DFT results

Na4AgCl5(11-20) surface (R-3m), d_slab = 4.0 Å / HSE06 / electron affinity χ 2.12 eV